[PET-OMat-S (machine-learned potential)] Pu4Bi3Sb in No. 221: polycrystalline shear modulus in the Voigt-Reuss-Hill approximation = 27.24 GPa, E_Hill = 68.85 GPa, maximum zone-centre vibrational frequency of the computational cell = 117.9 cm^-1, excess enthalpy over a mechanical mixture of Fm-3m PuBi and Fm-3m PuSb = 5.594 meV atom⁻¹, polycrystalline Poisson's ratio ν (Hill average) = 0.264, polycrystalline longitudinal sound velocity = 2.777 km s⁻¹